Computed values

Task: estimate the r²SCAN result for one impact of a neutral 50 eV Ar atom on β-Si₃N₄(0001) slab with 6.0 Si–H groups and 6.0 NH groups per nm² (0° incidence, line of flight 0.10 Å from H located 0.6 Å above the top and 0.53 Å from N located 0.2 Å under the top, surface temperature 0 K, at the frame of greatest force on the projectile) (remark: not checked against measurements; one trajectory, not a mean).
Answer: potential energy relative to the slab at rest and the projectile at infinity 11.40 eV

Q: What does RPBE on r²SCAN geometries give for one impact of a neutral 50 eV Ar atom on bare TiN(100) (incident along the normal, aimed at a point 0.1 Å from the highest Ti atom, on a line that passes 0.10 Å from Ti 0.2 Å below the top and 0.10 Å from N 2.2 Å below the top, slab at 0 K, at the moment of the greatest force on the projectile) (remark: not checked against measurements; one trajectory, not a mean)?
A: The potential energy relative to the slab at rest and the projectile at infinity is 30.84 eV.

Task: estimate the r²SCAN+rVV10 on r²SCAN geometries result for one impact of a neutral 50 eV Ar atom on bare MgO(100) (incident along the normal, aimed at a point 0.1 Å from the middle of the widest gap between the top atoms, on a line that passes 1.40 Å from O at the top and 1.45 Å from Mg at the top, slab at 0 K, at the moment of the greatest force on the projectile) (remark: not checked against measurements; one trajectory, not a mean).
Answer: potential energy relative to the slab at rest and the projectile at infinity 18.77 eV

Task: estimate the PBEsol on r²SCAN geometries result for one impact of a neutral 50 eV Ar atom on bare a-Al₂O₃ surface (0 K slab, normal-incidence trajectory whose line lies 0.83 Å from O 1.5 Å under the top and 1.21 Å from Al 1.9 Å under the top, taken at the projectile's force maximum) (remark: not checked against measurements; one trajectory, not a mean; a learned potential made the glass).
Answer: potential energy relative to the slab at rest and the projectile at infinity 14.58 eV

Task: estimate the PBEsol on r²SCAN geometries result for one impact of a neutral 5 eV Cl atom on free monolayer of h-BN (incident along the normal, aimed at a point 0.1 Å from the highest B atom, on a line that passes 0.10 Å from B at the top and 1.38 Å from N at the top, slab at 0 K, at the moment of the greatest force on the projectile) (remark: not checked against measurements; one trajectory, not a mean).
Answer: potential energy relative to the slab at rest and the projectile at infinity 2.41 eV

Task: estimate the RPBE on r²SCAN geometries result for one impact of a neutral 25 eV Ar atom on silicon (111) terminated atop every surface silicon atom by hydrogen, with 5.2 hydrogen per nm² exchanged for fluorine (0° incidence, line of flight 1.28 Å from F located 1.6 Å above the top and 1.25 Å from Si located 0.1 Å under the top, surface temperature 0 K, at the frame of greatest force on the projectile) (remark: not checked against measurements; one trajectory, not a mean).
Answer: potential energy relative to the slab at rest and the projectile at infinity 5.04 eV

Task: estimate the PBEsol on r²SCAN geometries result for one impact of a neutral 50 eV Ar atom on fluorinated monoclinic HfO2(-111), with 18.3 F per nm², after 4.6 exchanges per nm² of O for 2 F (incident along the normal, on a line that passes 0.85 Å from F 2.1 Å below the top and 1.61 Å from Hf 2.9 Å below the top, slab at 0 K, at the moment of the greatest force on the projectile) (remark: not checked against measurements; one trajectory, not a mean).
Answer: potential energy relative to the slab at rest and the projectile at infinity 11.77 eV

Task: estimate the r²SCAN+rVV10 on r²SCAN geometries result for one impact of a neutral 50 eV Ar atom on chlorine-terminated Si₀.₅Ge₀.₅ (100) in the 2×1 reconstruction with singly capped dimer atoms (incident at 55° from the normal, on a line that passes 1.64 Å from Cl 2.0 Å above the top and 1.44 Å from Cl 1.9 Å above the top, slab at 0 K, at the moment of the greatest force on the projectile) (remark: not checked against measurements; one trajectory, not a mean).
Answer: potential energy relative to the slab at rest and the projectile at infinity 12.06 eV

Task: estimate the r²SCAN result for one impact of a neutral 15 eV Ar atom on clean (0001) surface of ruthenium (normal incidence, impact parameter 0.77 Å to a topmost Ru and 1.30 Å to a second Ru 2.0 Å below the top, T = 0 K, at maximum force on the projectile) (remark: not checked against measurements; one trajectory, not a mean).
Answer: potential energy relative to the slab at rest and the projectile at infinity 10.05 eV

Task: estimate the r²SCAN result for one impact of a neutral 50 eV Ar atom on α-quartz SiO2(0001) with 9.7 geminal silanols per nm² (incident along the normal, aimed at a point 0.1 Å from the highest Si atom, on a line that passes 1.36 Å from O at the top and 1.42 Å from O 0.2 Å below the top, slab at 0 K, at the moment of the greatest force on the projectile) (remark: not checked against measurements; one trajectory, not a mean).
Answer: potential energy relative to the slab at rest and the projectile at infinity 22.91 eV

Q: What does r²SCAN+rVV10 on r²SCAN geometries give for one impact of a neutral 15 eV Ar atom on GaN(0001) with three Cl for every four top Ga atoms (0° incidence, line of flight 1.42 Å from Cl located 1.8 Å above the top and 0.16 Å from Ga located 0.1 Å under the top, surface temperature 0 K, at the frame of greatest force on the projectile) (remark: not checked against measurements; one trajectory, not a mean)?
A: The potential energy relative to the slab at rest and the projectile at infinity is 4.77 eV.